DFT results

At the r2SCAN meta-GGA level, nitrogen at the asymmetric (10 -6 -4 1)/(8 -6 -2 -9) grain boundary with 70° misorientation in hexagonal close-packed ruthenium (lowest-energy solute arrangement identified, 7.94 per nm²) (remark: not checked against measurements; the solute changed the boundary's structure; a lower structure may exist) shows a segregation energy from its most stable site in bulk Ru (negative if bound) (mean per solute atom) of -1.83 eV.